{"formula": "La3Y3Au4Zn2", "sg": "I4/mmm", "xc": "TASK", "N(E) within ~0.4 eV of EF [states/eV per atom]": 0.581}
{"formula": "SrSbBiO6", "sg": "P312", "case": "under uniaxial strain of -1.5% in the [11-20] direction", "xc": "r²SCAN", "softest optical mode frequency at q = 0 (negative if unstable) [cm^-1]": 109.1, "average high-frequency dielectric constant": 3.646, "orientationally averaged refractive index in the long-wavelength limit": 1.909}